Computed values

With DFT (PBEsol), we obtain for Ta2W2CN3 (Imm2, No. 44) a heat of formation of -0.79 eV per atom. With DFT (PBEsol), we obtain for Cd3Hg3SeS2Te3 (Cm, No. 8) a heat of formation of -0.28 eV per atom.